compound	space group	method	remark	ΔH_mix relative to Ga3AlN4 (Pm) and In3AlN4 (Pm) [meV/atom]
In2GaAlN4	Pm, No. 6	LAK	doubtful: it includes the strain energy of another functional's geometry	-1.341